crystal, symmetry, system, method, DOS near E_F (about ±0.4 eV) [states/eV per atom]
BaOs4Sb12 skutterudite, -, -, HSE12, 0.584
tetragonal Ba2AuGa3Al4, P-4m2, "neutral Al_Ga (4-fold site), 30 atoms/cell", DFT-PBEsol, 0.357
WSnS4, Pmmn, -, r2SCAN+rVV10, 0.314
V2HfTa2C5, R3m, -, DFT-HSE06, 0.269